Computed values

Calculations on a Hf atom (bonded to 4 O at 1.95 to 2.06 Å and 1 Cl at 2.35 Å; bonded to the added Cl; 3.5 Å into the amorphous HfO2 from the electrode's outer plane) at Cl on O's site (2.4 Å into the amorphous HfO2 from the electrode's outer plane) in a stack of pair of (001) TiN electrodes separated by amorphous HfO₂ and amorphous SiO₂ (stack enriched in O by 1.7 atoms/nm²) with LAK ΔSCF on r2SCAN geometries (remark: atoms' shifts narrowly missed their lab check; one small model of the interface; the stack has a lower, rebuilt form; includes a wider rearrangement of the stack; a final state screened by an electron from the metal, up to 1 eV under the poorly screened one; the oxide's binding energies are probably too high) yield a ΔEB(Hf 4f) relative to HfF₄ vapor (solid referred to the Fermi level, vapor to the vacuum level) of -8.32 eV.
Calculations on a Hf atom (bonded to 6 O at 2.01 to 2.23 Å and 1 Pt at 3.43 Å; 2.2 Å from the defect's centre; 2.6 Å into the monoclinic HfO2(010) from the electrode's outer plane) at an O vacancy (4.1 Å into the monoclinic HfO2(010) from the electrode's outer plane) in a stack of Pt(111)/m-HfO₂(010)/Pt(111) MIM stack with PBEsol ΔSCF on r2SCAN geometries (remark: atoms' shifts narrowly missed their lab check; one small model of the interface; atoms move off their sites; the defect has rebonded away from its first site; the oxide's binding energies are probably too high) yield a ΔEB(Hf 4f) relative to HfF₄ vapor (solid referred to the Fermi level, vapor to the vacuum level) of -9.06 eV.
With r2SCAN ΔSCF, we obtain for a Hf atom (bonded to 5 O at 1.99 to 2.41 Å and 1 Mo at 3.44 Å; 2.0 Å from the defect's centre; 2.6 Å into the monoclinic HfO2(010) from the electrode's outer plane) at an O vacancy (1.7 Å into the monoclinic HfO2(010) from the electrode's outer plane) in a stack of metal-insulator-metal stack (monoclinic HfO₂(010), Mo(110) electrodes, O excess of 5.6 atoms/nm²) (remark: atoms' shifts narrowly missed their lab check; one small model of the interface; a final state screened by an electron from the metal, up to 1 eV under the poorly screened one; the oxide's binding energies are probably too high) a ΔEB(Hf 4f) relative to HfF₄ vapor (solid referred to the Fermi level, vapor to the vacuum level) of -9.21 eV.
Calculations on a Hf atom (bonded to 6 O at 2.02 to 2.34 Å and 1 C at 2.23 Å; bonded to the added C; 3.1 Å into the monoclinic HfO2(010) from the electrode's outer plane) at C on O's site (1.5 Å outside the electrode's outer plane) in a stack of metal-insulator-metal stack (monoclinic HfO₂(010), W(110) electrodes, O excess of 5.6 atoms/nm²) with r2SCAN ΔSCF (remark: atoms' shifts narrowly missed their lab check; one small model of the interface; the oxide's binding energies are probably too high) yield a ΔEB(Hf 4f) relative to HfF₄ vapor (solid referred to the Fermi level, vapor to the vacuum level) of -8.86 eV.
Calculations on a Hf atom (bonded to 6 O at 2.14 to 2.48 Å and 1 Hf at 3.08 Å; 2.1 Å from the defect's centre; 3.1 Å into the monoclinic HfO2(010) from the electrode's outer plane) at an O vacancy (4.4 Å into the monoclinic HfO2(010) from the electrode's outer plane) in a stack of monoclinic HfO2(010) between TiN(001) electrodes with LAK ΔSCF on r2SCAN geometries (remark: atoms' shifts narrowly missed their lab check; one small model of the interface; the stack has a lower, rebuilt form; a final state screened by an electron from the metal, up to 1 eV under the poorly screened one; the oxide's binding energies are probably too high) yield a ΔEB(Hf 4f) relative to HfF₄ vapor (solid referred to the Fermi level, vapor to the vacuum level) of -9.12 eV.